Computed values

We ran DFT (PBEsol) on orthorhombic Al5AsTe2Se2 (Immm) and found that its electronic DOS in a window of about ±0.4 eV centered on the Fermi energy is 0.334 states/eV per atom, its Hill shear modulus is 26.95 GPa, its VRH Young's modulus is 70.99 GPa, its max. Γ phonon freq. (computed cell) is 274.4 cm-1, its VRH Poisson's ratio is 0.317 and its longitudinal acoustic velocity (polycrystalline average) is 4.540 km s⁻¹.
When niobium substituting for tantalum (Nb_Ta) (site 2 of 2) in trigonal K2BaTa3O9 (P-3m1) (1 out of 6) is calculated with DFT-LDA, the electronic DOS in a window of about ±0.4 eV centered on the Fermi energy is 0.138 states/eV per atom.
When monoclinic AgInSO (P2/m) is calculated with PBE0 (remark: doubtful: the cell and its end members may not have kept one structure), the E_mix (ref. AgInO2 and AgInS2, both R-3m) is 121.9 meV/atom.
We ran PBEsol+DMFT on monoclinic La3Co2Ni4 (C2/m) and found that its largest paramagnetic-state d-shell local moment at long times is 0.447 μB and its largest instantaneous d-electron local moment is 1.504 μB.
We ran PET-MAD-S 1.6 (machine-learned potential) on a (110)-oriented cubic SrAgBi surface (F-43m) (12.5 Å slab) and found that its specific surface energy is 0.59 J/m².
When the (10-10) surface of CoPt2Ni3 (P-3m1) (9.1 Å film) is calculated with r2SCAN meta-GGA, the average nearest-neighbor distance is 2.473 Å, the film thickness (nucleus to nucleus) is 8.470 Å and the shortest interatomic distance d_min is 2.378 Å.
When a (110)-oriented tetragonal Ti2MoFe surface (P4/mmm) (6.4 Å slab) is calculated with optPBE-vdW (remark: doubtful: it includes the strain energy of another functional's geometry), the specific surface energy is 2.43 J/m².
When Ca3Ag6Sn4Si2 (C2/m) is calculated with HISS, the electronic DOS in a window of about ±0.4 eV centered on the Fermi energy is 0.275 states/eV per atom.